compound & symmetry & case & theory & remark & result \\
\hline
LaCoIrGe2 & I-4m2 & (100) surface, 8.2 Å film & GAM & - & DOS near E$_F$ (about ±0.2 eV) 0.691 states/eV per atom \\
CuCoRu$_2$ & P$\bar{6}$m2 & (11$\bar{2}$0) slab, 7.8 Å thick & HSEsol & - & DOS near E$_F$ (about ±0.2 eV) 0.475 states/eV per atom; electron spin polarization in an energy window around E$_F$ -23.07 %; maximum spin magnetic moment on a single atom 2.266 μB \\
Cu$_2$NiTi & - & (010) slab, roughly 8 angstroms thick, using the ordered phase's crystallographic axes & DFT (r2SCAN) & - & DOS near E$_F$ (about ±0.2 eV) 0.698 states/eV per atom \\
Ag$_5$Pd$_4$ & I4/mmm & (001) slab, 6.0 Å thick & DFT (LDA) & doubtful & DOS near E$_F$ (about ±0.2 eV) 0.575 states/eV per atom \\